First-principles data

Q: What does DFT-PBEsol give for TaLi7O6 in R3?
A: The average volume per atom is 9 Å^3/atom.

Q: What does MACE-MPA-0 (machine-learned potential) give for RuNiF6 in P312 (uniaxial strain ∥ [1-100]: -3%, transverse dimensions constant)?
A: The E_strain is 3.690 meV/atom and the tension-positive uniaxial stress is -3.316 GPa.

Q: What does DFT-HSE06 give for Tl3RuY3Ge2 in P-62m?
A: The average volume per atom is 23 Å^3/atom.

Task: estimate the DFT-PBEsol result for Ga2Al6P6BiSb in Cm.
Answer: average volume per atom 23 Å^3/atom